FeAgO4 in I-4 by r2SCAN meta-GGA => lowest zone-center optical phonon frequency (negative if imaginary) 99.49 cm⁻¹